Simulation summary

Crystal & Case & Theory & Remark & Forward activation barrier from the adsorbed reactant [eV] \\
\hline
surface step SiH2OC(CH3)(CHC(CH3)(O))* → acac* + SiH2* on the Ni/Si-terminated NiSi(111) surface & acac: acetylacetonate & optB88-vdW//rev-vdW-DF2 & the same calculation in rev-vdW-DF2 missed its lab check; a lower path, on which other bonds change too, may exist & 0.90 \\